We ran r2SCAN+rVV10 on LiHfCoSn (space group F-43m, No. 216) and found that its electron effective mass is 1.96 mₑ. We ran r2SCAN on Sn2SI2 (space group R-3m, No. 166) and found that its electron effective mass is 0.31 mₑ. When ZnTiN2 (space group Pna21) is calculated with r2SCAN, the electron effective mass is 1.13 mₑ. We ran r2SCAN+rVV10 on KMn4As3 (space group P4/mmm) and found that its electron effective mass is 2.35 mₑ.